DFT results

NiCu2Zn3 (space group P-3m1); GGA-PBEsol; frequency of the lowest Γ-point optical mode (negative values denote imaginary frequencies): 62.02 cm⁻¹
Mo$_2$Sb$_3$ (space group C2/m); GGA-PBEsol; frequency of the lowest Γ-point optical mode (negative values denote imaginary frequencies): 78.88 cm⁻¹
CaMgAu$_2$ (space group R-3m); GGA-PBEsol; frequency of the lowest Γ-point optical mode (negative values denote imaginary frequencies): 64.41 cm⁻¹
Mn$_2$CrCGe (space group I4/mcm); GGA-PBEsol (remark: doubtful); frequency of the lowest Γ-point optical mode (negative values denote imaginary frequencies): 143.4 cm⁻¹
Hf$_2$TaGe$_2$ (space group P4/mbm); SevenNet-0 (machine-learned potential); frequency of the lowest Γ-point optical mode (negative values denote imaginary frequencies): 58.45 cm⁻¹
PdNi$_4$ (space group I4/mmm); GGA-PBEsol; frequency of the lowest Γ-point optical mode (negative values denote imaginary frequencies): 113.2 cm⁻¹
Mg$_3$Y$_4$Ru$_2$ (space group P2/m); GGA-PBEsol; frequency of the lowest Γ-point optical mode (negative values denote imaginary frequencies): 71.07 cm⁻¹
TiSn$_2$S$_2$Se$_4$ (space group C2/m); rVV10; frequency of the lowest Γ-point optical mode (negative values denote imaginary frequencies): -37.55 cm⁻¹
V$_2$W$_5$ (space group C2/m); MACE-MPA-0 (machine-learned potential); frequency of the lowest Γ-point optical mode (negative values denote imaginary frequencies): 113.7 cm⁻¹
Ag$_4$Al$_5$ (space group I4/mmm); EAM (force field); frequency of the lowest Γ-point optical mode (negative values denote imaginary frequencies): 87.07 cm⁻¹
CdZn$_4$Se$_4$Te (space group R3m); PET-MAD-S 1.6 (machine-learned potential); frequency of the lowest Γ-point optical mode (negative values denote imaginary frequencies): 27.07 cm⁻¹
GaAl3As2Sb2 (space group P3m1); GGA-PBEsol; frequency of the lowest Γ-point optical mode (negative values denote imaginary frequencies): 41.22 cm⁻¹
Ti6Co7 (space group R-3m); MACE-MPA-0 (machine-learned potential); frequency of the lowest Γ-point optical mode (negative values denote imaginary frequencies): 83.10 cm⁻¹
Y$_5$HfP$_6$ (space group C2/m); GGA-PBEsol; frequency of the lowest Γ-point optical mode (negative values denote imaginary frequencies): 107.5 cm⁻¹
Ir$_4$CuGa$_3$ (space group I4/mmm); PET-OMat-S (machine-learned potential); frequency of the lowest Γ-point optical mode (negative values denote imaginary frequencies): 83.77 cm⁻¹
Hf$_3$ZrIn$_3$ (space group P6$_3$/m); MACE-MPA-0 (machine-learned potential); frequency of the lowest Γ-point optical mode (negative values denote imaginary frequencies): 48.74 cm⁻¹